First-principles data

At the PBE0-D3(BJ) level, the gas-phase reaction NbF4(NiPr2) → NbF4 + NiPr2 shows an interatomic distance from niobium to the nitrogen atom of the leaving ligand in the reactant of 1.905 angstrom, a summed Wiberg-Mayer bond order to the departing ligand of 1.20, a relaxed force constant of the bond that breaks of 416 N/m, a Bader fragment charge of the leaving ligand before dissociation of -0.27 e and an electronic dissociation energy to unrelaxed fragments of 414 kJ mol⁻¹. At the PBE0-D3(BJ) level, the gas-phase reaction NbF4(NHMe) → NbF4 + NHMe shows an interatomic distance from niobium to the nitrogen atom of the leaving ligand in the reactant of 1.931 angstrom, a summed Wiberg-Mayer bond order to the departing ligand of 1.14, a relaxed force constant of the bond that breaks of 397 N/m, a Bader fragment charge of the leaving ligand before dissociation of -0.36 e and an electronic dissociation energy to unrelaxed fragments of 384 kJ mol⁻¹. At the PBE0-D3(BJ) level, the gas-phase reaction Nb(NtBu)(NEtMe)3 → Nb(NtBu)(NEtMe)2 + NEtMe shows an interatomic distance from niobium to the nitrogen atom of the leaving ligand in the reactant of 2.000 angstrom, a summed Wiberg-Mayer bond order to the departing ligand of 0.91, a relaxed force constant of the bond that breaks of 298 N/m, a Bader fragment charge of the leaving ligand before dissociation of -0.53 e and an electronic dissociation energy to unrelaxed fragments of 381 kJ mol⁻¹. At the PBE0-D3(BJ) level, the gas-phase reaction NbF4(NEtMe) → NbF4 + NEtMe shows an interatomic distance from niobium to the nitrogen atom of the leaving ligand in the reactant of 1.907 angstrom, a summed Wiberg-Mayer bond order to the departing ligand of 1.17, a relaxed force constant of the bond that breaks of 404 N/m, a Bader fragment charge of the leaving ligand before dissociation of -0.30 e and an electronic dissociation energy to unrelaxed fragments of 399 kJ mol⁻¹.